Computed values

With hybrid DFT (HSE06), we obtain for AgInSTe (R3m) a cell volume per atom of 29.5 A^3/atom.
With SevenNet-l3i5 (machine-learned potential), we obtain for MgCd3S4 (R-3m) a bulk modulus B_0 of 72 GPa.